First-principles data

compound, symmetry, system, method, remark, result
4H-SiC, -, "defect pair of the N interstitial and the O interstitial, 4H polytype, charge +1, Cs symmetry, atom: the defect's N, with 2 C and 1 Si as neighbours", DFT (r2SCAN), -, "single-atom (Einstein) wavenumber (stiffest axis, with all other atoms held) 1176 cm-1; single-atom (Einstein) wavenumber (middle axis, with all other atoms held) 843 cm-1; single-atom (Einstein) wavenumber (softest axis, with all other atoms held) 172 cm-1"
A-type La2O3, -, "Al dopant on a La site, charge 0, C3 but nearly C3v symmetry, atom: the defect's Al, with 4 O as neighbours", DFT (r2SCAN), -, "single-atom (Einstein) wavenumber (stiffest axis, with all other atoms held) 507 cm-1; single-atom (Einstein) wavenumber (middle axis, with all other atoms held) 504 cm-1; single-atom (Einstein) wavenumber (softest axis, with all other atoms held) 450 cm-1"
monoclinic HfO2, "P2_1/c, #14", "defect pair of a C dopant on an O site and the H interstitial, charge -1, at a 4-fold site of O, C1 symmetry, atom: the defect's C, with 1 H, 4 Hf and 3 O as neighbours", DFT (r2SCAN), -, "single-atom (Einstein) wavenumber (stiffest axis, with all other atoms held) 1019 cm-1; single-atom (Einstein) wavenumber (middle axis, with all other atoms held) 727 cm-1; single-atom (Einstein) wavenumber (softest axis, with all other atoms held) 571 cm-1"
Si2N2O, "Cmc2_1, #36", "defect pair of an Al dopant on a Si site and an Al dopant on a Si site, charge -1, C1 symmetry, atom: the defect's Al, with 1 O and 3 N as neighbours", HSE06 at r²SCAN's lattice, -, "single-atom (Einstein) wavenumber (stiffest axis, with all other atoms held) 596 cm-1"
monoclinic ZrO2, -, "defect pair of a C dopant on an O site and a Cl dopant on an O site, charge +3, at a 3-fold site of O, C1 symmetry, atom: the defect's C, with 2 O and 5 Zr as neighbours", DFT (r2SCAN), -, "single-atom (Einstein) wavenumber (stiffest axis, with all other atoms held) 756 cm-1; single-atom (Einstein) wavenumber (middle axis, with all other atoms held) 578 cm-1; single-atom (Einstein) wavenumber (softest axis, with all other atoms held) 556 cm-1"
wurtzite GaN, P63mc, "F on N's site next to F on N's site, charge +2, C1 symmetry, atom: the defect's F with the shorter distance to its nearest Ga, with 3 Ga, 1 N and 1 F as neighbours", DFT (r2SCAN), -, "single-atom (Einstein) wavenumber (stiffest axis, with all other atoms held) 372 cm-1; single-atom (Einstein) wavenumber (middle axis, with all other atoms held) 286 cm-1; single-atom (Einstein) wavenumber (softest axis, with all other atoms held) 218 cm-1"
α-quartz SiO2, "P3_221, #154", "defect pair of a B dopant on a Si site and a C dopant on a Si site, charge 0, C1 symmetry, atom: the defect's C, with 3 O as neighbours", DFT (r2SCAN), -, "single-atom (Einstein) wavenumber (stiffest axis, with all other atoms held) 1467 cm-1; single-atom (Einstein) wavenumber (middle axis, with all other atoms held) 1067 cm-1; single-atom (Einstein) wavenumber (softest axis, with all other atoms held) 693 cm-1"
alpha-Al2O3, R-3c, "C on O's site next to Ga on Al's site, charge -1, C1 symmetry, atom: the defect's C, with 1 Ga and 3 Al as neighbours", DFT (r2SCAN), -, "single-atom (Einstein) wavenumber (stiffest axis, with all other atoms held) 914 cm-1; single-atom (Einstein) wavenumber (middle axis, with all other atoms held) 790 cm-1; single-atom (Einstein) wavenumber (softest axis, with all other atoms held) 543 cm-1"
Ge, -, "defect pair of the vacancy and the H interstitial, at the measured lattice, charge -3, C3v symmetry, atom: the defect's H, with 1 Ge as neighbours", DFT (r2SCAN), the cell may be too small, "single-atom (Einstein) wavenumber (stiffest axis, with all other atoms held) 2004 cm-1; single-atom (Einstein) wavenumber (middle axis, with all other atoms held) 443 cm-1; single-atom (Einstein) wavenumber (softest axis, with all other atoms held) 436 cm-1"
ZnGaInO4, "P2/m, #10", "defect pair of an Al dopant on a Ga site and the H interstitial, Ga and Zn ordered in rows, charge +1, C1 but nearly Cs symmetry, atom: the defect's Al, with 5 O and 1 H as neighbours", DFT (r2SCAN), -, "single-atom (Einstein) wavenumber (stiffest axis, with all other atoms held) 526 cm-1; single-atom (Einstein) wavenumber (middle axis, with all other atoms held) 493 cm-1; single-atom (Einstein) wavenumber (softest axis, with all other atoms held) 350 cm-1"
diamond (C), -, "N substitutional, charge 0, C3v symmetry, atom: the defect's N, with 3 C as neighbours", RPBE at r²SCAN's lattice, -, "single-atom (Einstein) wavenumber (stiffest axis, with all other atoms held) 939 cm-1"
β-Ga2O3, "C2/m, #12", "defect pair of a Li dopant on a Ga site and the H interstitial, charge -1, at a 4-fold site of Ga, Cs symmetry, atom: the defect's H, with 1 O as neighbours", DFT (r2SCAN), -, "single-atom (Einstein) wavenumber (stiffest axis, with all other atoms held) 3560 cm-1; single-atom (Einstein) wavenumber (middle axis, with all other atoms held) 789 cm-1; single-atom (Einstein) wavenumber (softest axis, with all other atoms held) 690 cm-1"
Si, -, "Al interstitial, charge +1, Td symmetry, atom: the defect's Al, with 10 Si as neighbours", PBEsol at r²SCAN's lattice, -, "single-atom (Einstein) wavenumber (stiffest axis, with all other atoms held, 64-site cell, one k-point) 281 cm-1"
beta-Si3N4, -, "antisite Si on the N sublattice, charge +2, C1 but nearly C3 symmetry, atom: the defect's Si, with 1 N and 3 Si as neighbours", PBEsol at r²SCAN's lattice, -, "single-atom (Einstein) wavenumber (stiffest axis, with all other atoms held) 458 cm-1"
ordered Hf0.5Zr0.5O2, "Pc, #7", "defect pair of a C dopant on an O site and a Si dopant on a Hf site, polar orthorhombic phase, Hf and Zr in alternate (001) planes, charge +4, at a 4-fold site of O, C1 symmetry, atom: the defect's C, with 2 O and 1 Si as neighbours", DFT (r2SCAN), -, "single-atom (Einstein) wavenumber (stiffest axis, with all other atoms held) 1201 cm-1; single-atom (Einstein) wavenumber (middle axis, with all other atoms held) 1160 cm-1; single-atom (Einstein) wavenumber (softest axis, with all other atoms held) 598 cm-1"
c-In2O3, -, "F dopant on an O site, charge +1, C1 symmetry, atom: the defect's F, with 4 In and 2 O as neighbours", DFT (r2SCAN), -, "single-atom (Einstein) wavenumber (stiffest axis, with all other atoms held) 368 cm-1; single-atom (Einstein) wavenumber (middle axis, with all other atoms held) 257 cm-1; single-atom (Einstein) wavenumber (softest axis, with all other atoms held) 231 cm-1"